DFT results

Formula  Space group  System  Theory  Remark  Result  expt.
FInO₃Se  P1̄  evaluated at temperature T = 300 K  r2SCAN  -  third- to second-order force ratio F_3/F_2 in percent at classical thermal displacements 16; percentage contribution of four-phonon processes to the scattering of heat-carrying phonons 19; Wigner coherence term as a percentage of total κ_L 11  -
Mn5Si3-type Si₃Zr₅  -  evaluated at temperature T = 300 K  r2SCAN  metallic, and in good metals electrons carry most of the heat; the lattice part leaves out scattering by electrons, so may be too high  electronic thermal conductivity from the Wiedemann–Franz law at room temperature 19 W/(m·K); lattice thermal conductivity along the a axis 12 W/(m·K); κ_ph ∥ b 12 W/(m·K); c-axis lattice thermal conductivity 17 W/(m·K)  thermal conductivity = 12.1 W/(m K) (293 K), thermal conductivity = 12.142 W/(m K) (293 K)
Ba₃Nb₂O₉V  P3̄m1  -  r²SCAN+U  -  constant-volume specific heat (Cv, 298 K) 0.382 J/g·K  -
AgCuF₃  P1̄  -  r2SCAN  -  Ag RMS displacement per axis at 0 K 0.050 Å; Cu RMS displacement per axis at 0 K 0.043 Å; F RMS displacement per axis at 0 K 0.071 Å  -
cesium zirconate (Cs₂ZrO₃)  Cmcm  evaluated at temperature T = 300 K  r2SCAN  -  median v_g (heat carriers, highest-κ direction) 3.4 km s⁻¹; median τ_ph (heat carriers, highest-κ direction) 0.91 ps  -
As₂Be₂Mg  P3̄m1  -  r2SCAN  -  position of the strongest infrared absorption band 433 cm^-1; intensity of the strongest infrared line 1263 km/mol; summed IR intensity ΣI_IR 2827 km/mol; highest LO frequency of the IR-active modes 506 cm^-1  -
Na₂NiO₂  Cmc2₁  evaluated at temperature T = 600 K  r²SCAN+U  -  median v_g of heat-carrying phonons along the direction of lowest κ 2.3 km s⁻¹; median heat-carrier lifetime in the least thermally conductive direction 1.4 ps  -
Ag₃In₂O₁₂P₃  C2/c  -  r2SCAN  -  Ag RMS displacement per axis at 298 K 0.156 Å; In RMS displacement per axis at 298 K 0.077 Å; P RMS displacement per axis at 298 K 0.078 Å; O RMS displacement per axis at 298 K 0.106 Å  -
CaF₅In  C2/c  mobile holes (h⁺)  r²SCAN + SOC  The holes are so heavy that they may hop rather than move in bands, which the calculation assumes  absolute Seebeck coefficient S(T = 300 K) at doping level N = 1e+18 cm⁻³ 749 μV K⁻¹; absolute Seebeck coefficient S(T = 300 K) at doping level N = 1e+19 cm⁻³ 551 μV K⁻¹; absolute Seebeck coefficient S(T = 300 K) at doping level N = 1e+20 cm⁻³ 354 μV K⁻¹; absolute Seebeck coefficient S(T = 300 K) at doping level N = 1e+21 cm⁻³ 171 μV K⁻¹  -
Ni2FeAsO6  R3  at 600 K  r²SCAN+U  -  lattice thermal conductivity 6.6 W/(m·K); k_L (no isotope scattering) 6.7 W/(m·K); lattice thermal conductivity at a grain size of 100 nm 4.8 W/(m·K); phonon thermal diffusivity D_ph 1.7 mm²/s; C_V 3.92 MJ/(m³ K); mode-heat-capacity-weighted average anharmonic linewidth as a percentage of frequency 2.9  -
ZrSn3F10  Cmcm  -  r²SCAN+rVV10  -  formation energy -2.97 eV atom⁻¹  -
SSe₃Zn₄  R3m  -  r2SCAN  signs depend on the cell's orientation  EO coefficient r33 -2.65 pm/V; EO coefficient r22 -1.86 pm/V; EO coefficient r51 1.28 pm/V; EO coefficient r13 1.26 pm/V  -
Mg₂O₈Ta₂V  C2/c  evaluated at temperature T = 300 K  r²SCAN+U  -  frequency below which phonons contribute 50% of κ_L 55 cm^-1; frequency below which phonons contribute 90% of κ_L 220 cm^-1  -
barium monogermanide (BaGe)  Cmcm  -  r2SCAN  -  Drude plasma energy 1.8 eV; root-mean-square Fermi velocity 0.41 ×10⁶ m/s; logarithmic average phonon frequency ω_log 10 meV; root-mean-square phonon energy ħω_2 weighted by electron–phonon coupling 13 meV; λ⟨ω²⟩ 29 meV²; energy below which phonons contribute 50% of the EPC constant λ 11 meV  -
CdMgSSe  P3m1  -  r²SCAN+rVV10 and r²SCAN  -  maximum thickness-shear-mode (TSM) coupling coefficient k² 6.3 %; max. e31,f (clamped film) 0.44 C/m²; largest energy harvesting figure of merit e_31,f²/ε 2.7 GPa  -
Li3CrO4  P212121  -  r²SCAN+U and HSE06  -  highest LO frequency of the IR-active modes 937 cm^-1  -
Na₂O₁₂SrV₄  P4/nbm  -  r2SCAN  -  low-frequency dielectric constant 7.8  -
potassium thiogallate (KGaS₂)  C2/c  -  r2SCAN  without LO-TO splitting  ω_max(Γ) 394 cm^-1  -
gallium arsenate (GaAsO₄)  C222₁  -  r2SCAN  signs depend on the cell's orientation  piezoelectric charge coefficient d14 -5.7 pC/N; piezoelectric charge coefficient d25 -5.1 pC/N; piezoelectric charge coefficient d36 -1.7 pC/N  -
yttrium carbodiimide (Y₂(CN₂)₃)  C2/m  -  r2SCAN  without LO-TO splitting  ω_max(Γ) 2103 cm^-1  -
CaHfIrO₆  P3̄1c  -  r²SCAN and HSE06  -  highest LO frequency of the IR-active modes 717 cm^-1  -
yttrium(III) telluride (Y₂Te₃)  Fddd  -  r²SCAN+rVV10  -  distance between the nearest yttrium and tellurium atoms 3.06 Å  -
IrO₆Sr₂Ti  C2/m  evaluated at temperature T = 600 K  r2SCAN  -  frequency below which phonons contribute 50% of κ_L 92 cm^-1; frequency below which phonons contribute 90% of κ_L 286 cm^-1  -
barium diuranate (BaU₂O₇)  I4₁/amd  -  r2SCAN  -  hole–LO-phonon Fröhlich coupling α_h 8.24; effective longitudinal optical phonon frequency 46 meV  -